formula; case; functional; remark; ⁶⁷Zn quadrupole coupling C_Q (eQV_zz/h) [MHz]; asymmetry ηQ of the quadrupole coupling tensor
a-InGaZnO4 at a low density of 5.24 g/cm³; Zn atom (bonded to 4 O at 1.89 to 2.02 Å), no defects, quench #3; DFT (r2SCAN); "such values missed their lab check; a learned potential made the glass"; 22.1; 0.73